r²SCAN predicts that Ti$_{3}$Ni$_{4}$Bi$_{4}$ (I$\bar{4}$2m) has a mean Bader charge (Ti) of 1.36 e, a mean Bader charge (Ni) of -0.74 e and a mean Bader charge (Bi) of -0.28 e.